Calculated properties

1. alpha-cristobalite germanium oxide in P4<sub>1</sub>2<sub>1</sub>2: r²SCAN lowest optical phonon at the zone centre (negative if imaginary) 71.53 cm⁻¹
2. tetragonal AuCu<sub>3</sub>Hg<sub>4</sub> in P4/mmm, lattice parameters set to AuCu<sub>3</sub>Zn<sub>4</sub> values: PBEsol lowest optical phonon at the zone centre (negative if imaginary) 94.77 cm⁻¹